{"formula": "gas-phase reaction InH2(NEtMe) → InH + HNEtMe", "xc": "transition-state theory on ωB97M-V//PBE0-D3(BJ)", "remark": "not checked against measurements", "log10[k∞(200 °C)/s⁻¹]": -9.3, "log10[k∞(300 °C)/s⁻¹]": -5.4, "log10[k∞(400 °C)/s⁻¹]": -2.6}
{"formula": "Si substituting for Co at the coincidence interface of Si-terminated CoSi2(111) with N-terminated wurtzite AlN(000-1)", "case": "Co-site antisite 1.9 Å from the interface, one per 1.10 nm², 9:13 cell match, 13.9° rotation, AlN strain 0.7% and 0.7%", "xc": "r2SCAN", "remark": "not checked against measurements; an idealized interface, with no sites tried inside the AlN", "bulk-to-segregation-site energy difference for the solute, substitutional in bulk CoSi2 as reference (negative = exothermic segregation) [eV]": 0.31}
{"formula": "TiC(111) surface", "sg": "No. 225", "case": "17.5 Å slab, with a stepped cut in a cell of 6.12 × 6.12 Å at 60°, for the C atom 0.03 Å below the outermost atom", "xc": "r2SCAN", "remark": "r2SCAN probably overstates the clean faces' magnetism", "q_Bader [e]": -0.91, "minimum C-C distance [Å]": 1.347, "local magnetic moment [μB]": 0.02}
{"formula": "Sn-substituted Pca2₁ Hf0.5Zr0.5O2, 12.5% of cation sites", "case": "0 GPa, Hf14Zr14Sn4O64 quasirandom supercell, single configuration", "xc": "r2SCAN+rVV10", "theoretical density [g/cm³]": 8.159, "effective infrared-active mode frequency [1/cm]": 302}